First-principles data

Gd(SO₄)Cl [P2₁/c], T/K = 300 by r2SCAN meta-GGA -> frequency at 50% cumulative lattice thermal conductivity for 100 nm grains 59 cm-1
alpha-NaVO₃, T/K = 300 by r2SCAN meta-GGA -> lattice thermal conductivity along the a axis within a single 100 nm grain 1.5 W/mK, b-axis lattice thermal conductivity of a single 100 nm grain 1.1 W/mK, lattice thermal conductivity along the c axis within a single 100 nm grain 3.4 W/mK
Rb₈Br₄Cl₃ [C2/m] by r2SCAN+rVV10 shifted to the HSE06 gap -> calculated excess of the optical onset over the energy gap 0.22 eV, direct-transition absorption onset at α = 10 × 10⁴ cm⁻¹ 1.01 eV, absorption coefficient at 589 nm from direct transitions 9.8 per μm, ideal solar cell efficiency for a 0.5 μm thick absorber with direct absorption only 11.4 %
Cu2Al2Te3S [C2], Si on Al's site by DD-RSH-CAM -> (+/0) thermodynamic transition level above the valence band edge 1.70 eV, (+/0) thermodynamic transition level below the conduction band edge 0.77 eV, (0/−) thermodynamic transition level above the valence band edge 1.83 eV, (0/−) thermodynamic transition level below the conduction band edge 0.64 eV
Mg₃ZnIn₁₂ [P4/mmm] by r2SCAN meta-GGA -> energy above hull (E_hull) 48 meV/atom
MnP-type PdSi(111)–Au(111) interface by r2SCAN+rVV10 -> contact angle (CA) 42 °
Nb2Ru3Si2 [R3m] by r2SCAN + spin-orbit coupling (remark: The undoped crystal's own electrons and holes change the coefficient by 10 μV/K or more up to 10¹⁸ per cm³ at 300 K, up to 10²⁰ at 600 K and up to 10²⁰ at 900 K, and the second set's often at heavier doping and lower temperature too. Those values, of which some even have their sign reversed, hang on the gap, and on giving electrons and holes the same relaxation time. HSE06 gives these bands a gap of 0.65 eV) -> a-axis electrical conductivity per relaxation time σ/τ of the undoped material at 600 K 1.0 ×10¹⁸ per Ω m s
Ni(CO3)(O2) [P1] by r2SCAN+U+rVV10 -> energy above hull (E_hull) 144 meV/atom, ρ 3.18 g/cm3
C₁₃H₂₁Cl₂Ir [P1̄], 193Ir Mössbauer spectrum by r2SCAN+rVV10 -> ΔEQ(Ir) 4.04 mm/s, electric field gradient Vzz at Ir 23.5 ×10²¹ V/m², η of the EFG at Ir 0.85
MoO₂ [P4̄2₁m] by r2SCAN meta-GGA -> total magnetic moment per atom 0.01 μB/atom
CuSeO₄ [P1̄] by r2SCAN meta-GGA -> rms displacement u_rms of O along [100] at T = 298 K 0.122 Å, √⟨u_b²⟩ of O at 298 K 0.135 Å, 298 K rms displacement ⟨u_c²⟩^(1/2) of oxygen atoms 0.143 Å
Nb₂O₅ [P1], Vac(O) defect, 1a site at (0.86, 0.31, 0.41) by r2SCAN with HSE06 band edges (remark: further charges may be stable) -> (2+/+) thermodynamic transition level below the conduction band edge 0.69 eV
wakefieldite (YVO₄), Mo(V) defect, in the growth environment that most promotes this defect by r2SCAN with HSE06 band edges (remark: further charges may be stable) -> formation energy for EF in the middle of the band gap -0.90 eV
VNi₂Pt₅ [Pbam] by r2SCAN + spin-orbit coupling -> m_orb(Ni) for M ∥ c -0.006 μB, Ni orbital magnetic moment (spin quantization axis along b) 0.000 μB
Nb₃IrPt₂ [P4/mmm] by r2SCAN meta-GGA -> electric field gradient Vzz at Ir 1.78 ×10²¹ V/m², η of the EFG at Ir 0.00, Ir quadrupolar coupling constant CQ (absolute value) 35.2 MHz, maximum iridium nuclear quadrupole resonance (NQR) frequency 17.6 MHz, electric field gradient Vzz at Pt -11.0 ×10²¹ V/m², η of the EFG at Pt 0.00
C₂₆H₁₀F₂N₄S₂ [P1̄] by r2SCAN+rVV10 shifted to the HSE06 gap -> absorption coefficient at 589 nm from direct transitions 41 per μm
BaSrAu2Ga2 [P-3m1] by r2SCAN meta-GGA -> electric field gradient Vzz at Au 31.5 ×10²¹ V/m², η of the EFG at Au 0.00, Au quadrupolar coupling constant CQ (absolute value) 416 MHz, maximum gold nuclear quadrupole resonance (NQR) frequency 208 MHz
Fe2Pd8Au [C2/m] by r2SCAN + spin-orbit coupling -> MAE/V 0.26 MJ/m³, magnetic anisotropy energy (MAE) 0.13 meV per magnetic atom, anisotropy field 1.0 T, hardness parameter κ 0.88, theoretical (BH)_max 84 kJ/m³
GaC₄N₂H₄Cl₃ [C2/c], holes by HSE06 + spin-orbit coupling -> peak relaxation-time-normalized power factor at 300 K 15 ×10¹⁰ W/(m K² s), peak relaxation-time-normalized power factor at 600 K 17 ×10¹⁰ W/(m K² s), peak relaxation-time-normalized power factor at 900 K 16 ×10¹⁰ W/(m K² s)
Rb₃Rh₂IrSe₆ [C2/m] by r2SCAN meta-GGA -> electric field gradient Vzz at Ir 7.03 ×10²¹ V/m², η of the EFG at Ir 0.00, Ir quadrupolar coupling constant CQ (absolute value) 139 MHz, maximum iridium nuclear quadrupole resonance (NQR) frequency 69.3 MHz
hexagonal Tc(101̄1)/cubic antiperovskite Sr₃BiN(100) stack by r2SCAN+rVV10 with HSE06 band edges (remark: this method failed a lab check: a barrier's change between two metals on one substrate) -> Schottky barrier height for holes 0.27 eV
La2Pt3AuAs4 [P-4m2] by r2SCAN meta-GGA -> electric field gradient Vzz at Au -5.01 ×10²¹ V/m², η of the EFG at Au 0.00
CoC₂N₄H₂ [Pnnm] by r2SCAN meta-GGA -> Curie temperature TC 29 K, spin wave stiffness parameter Dsw 21 meV Å², exchange stiffness A 0.28 pJ/m
PtCu₃Au [C2/c], 197Au Mössbauer spectrum by r2SCAN meta-GGA -> ΔEQ(Au) -1.56 mm/s, electric field gradient Vzz at Au -13.4 ×10²¹ V/m², η of the EFG at Au 0.79